DFT results

Formula	Space group	Theory	Maximum spin magnetic moment on a single atom [Bohr magnetons]
Sr2GdSbO6	Fm-3m	PBE+U	6.830